First-principles data

Calculations on monoclinic Al1 Ga1 In1 N3 (Cm, monoclinic) with GGA-PBEsol yield a bulk modulus of 173 GPa.